Calculated properties

## iridium cobalt germanide (IrCoGe$_{2}$) (space group Fm$\bar{3}$m), (110)-oriented surface, d$_{slab}$ = 4.2 Å
optB86b-vdW+SOC results
average DOS within approximately ±0.2 eV of the Fermi level: 0.830 states/eV per atom
maximum local spin moment: 0.001 μB

## Ru2PtNiAl4 (space group R-3m)
HSE03 results
calculated bandgap energy: 0.00 eV

## hafnium platinum indium antimonide (Hf$_{2}$Pt$_{2}$InSb) (space group I$\bar{4}$2d)
PET-OMat-S+D3(BJ) (machine-learned potential) results
bulk elastic modulus: 149 GPa

## hafnium nickel silicide (HfNi$_{2}$Si$_{2}$) (space group P4/nmm), (100)-oriented surface, d$_{slab}$ = 5.5 Å
GGA-PBEsol results
surface formation energy: 2.31 J/m^2

## B$_{2}$CS (space group I$\bar{4}$2d), (110)-oriented surface, d$_{slab}$ = 7.3 Å
DFT-LDA results
remark: doubtful: it includes the strain energy of another functional's geometry
surface formation energy: 2.06 J/m^2

## magnesium cobalt oxide (MgCoO$_{3}$) (space group R$\bar{3}$), (0001)-oriented surface, d$_{slab}$ = 9.0 Å
HSE results
calculated bandgap energy: 2.37 eV

## calcium iridium oxide (CaIrO$_{3}$) (space group R$\bar{3}$), (0001)-oriented surface, d$_{slab}$ = 14.5 Å
HSE results
remark: doubtful: it includes the strain energy of another functional's geometry
surface formation energy: 0.69 J/m^2

## intermetallic SrY$_{2}$Sn$_{9}$ (space group P4/mmm)
HSE results
average DOS within approximately ±0.4 eV of the Fermi level: 0.413 states/eV per atom

## W3Mo2 (space group Fmmm), (010) surface, 6.7 Å film
GGA-PBEsol results
surface formation energy: 3.47 J/m^2

## cadmium zinc sulfide (CdZn$_{2}$S$_{3}$) (space group R3m)
r2SCAN+D4 results
formation energy: -0.95 eV atom⁻¹

## elpasolite-type K$_{2}$LiFeF$_{6}$, neutral Li vacancy, supercell size: 40 atoms
r²SCAN results
average outward breathing displacement of the defect's nearest neighbours: 0.103 Å
max. displacement of host atoms: 0.103 Å

## MgGeSb$_{2}$ (space group P3m1), (11$\bar{2}$0)-oriented surface, d$_{slab}$ = 4.4 Å
GGA-PBEsol results
ionisation energy: 5.12 eV

## zirconium gold germanide (Zr$_{2}$AuGe$_{2}$) (space group P4/mbm), Ti-for-Zr substitution, 1/12 substitution
GGA-PBEsol results
substitutional energy: 0.64 eV

## yttrium tin telluride (Y$_{5}$SnTe$_{4}$) (space group I4/m), neutral Y-on-Te antisite, supercell size: 30 atoms, reference: pure elements
HSE results
remark: doubtful: it includes the strain energy of another functional's geometry
defect formation energy: 5.62 eV

## intermetallic Ag$_{2}$Cu (space group C2/m), Pd-for-Ag substitution (site 3 of 3), 1/24 substitution
r²SCAN results
lattice parameter a: 4.075 Å
lattice parameter b: 4.045 Å
length of lattice vector c: 16.80 Å
doped-site bond distance d$_{avg}$, averaged over the 12 nearest neighbours: 2.876 Å
volume change per atom: -0.579 %

## Y$_{4}$SeS$_{3}$Te$_{2}$ (space group C2)
HSE results
formation energy: -2.11 eV atom⁻¹